Computed values

| Formula | Symmetry | Method | Elastic constant (C11) [GPa] | Elastic constant (C12) [GPa] | Elastic constant (C13) [GPa] | Elastic constant (C22) [GPa] | Elastic constant (C23) [GPa] | Elastic constant (C33) [GPa] |
|---|---|---|---|---|---|---|---|---|
| orthorhombic Al6CuRh5 | Immm | DFT-r2SCAN | 345 | 149 | 100 | 312 | 146 | 342 |